HSEsol run on monoclinic NiAlCl₆ (C2/m), +1.5% biaxial strain in the (100) plane finished: magnetic moment per atom = 0.12 Bohr magnetons per atom